Simulation summary

HISS predicts that Mg₂Pb₂S₅Sn(112̄0) in R3m, rhombohedral (5.9 Å thick film) has a calculated band gap of 1.41 eV.

N12 gives Ag₂Au₄Pd₅ in P1̄, triclinic (remark: doubtful: it includes the strain energy of another functional's geometry) a formation energy of -0.11 eV per atom.

r2SCAN predicts that iron-site manganese (next to 4 B, 5 Co, 3 Fe and 3 Ni) in B₄Co₄Fe₃Ni in Cm, monoclinic (1 of 9 replaced) has a lattice constant a of 7.087 Å, a lattice constant b of 4.165 Å, a lattice constant c of 7.177 Å, a mean distance from the doped site to its 15 nearest neighbours of 2.483 Å and a change in volume per atom of 0.350 %.

HISS+SOC gives S substituting for O in Ca2LaBiO6 in R-3 (2.38% S) a calculated widest gap near the Fermi level of 4.079 eV and a calculated gap between filled and empty levels of 4.079 eV.

PBEsol predicts that AgBaPdZn₂ in F222, orthorhombic has a calculated band gap of 0.00 eV.

optB88-vdW gives a neutral La vacancy in MgLaSn in P4/nmm (24-atom cell, from the pure elements) (remark: doubtful: it includes the strain energy of another functional's geometry) a formation energy of 2.11 eV.

EV93 gives Co₃Fe₂Pt₄(001) in C2/m, monoclinic (22.5 Å thick film) a net magnetic moment of 1.45 μB per atom.

r2SCAN gives Cd₅S₅TeZn in Cm, monoclinic a calculated widest gap near the Fermi level of 0.952 eV and a calculated gap between filled and empty levels of 0.952 eV.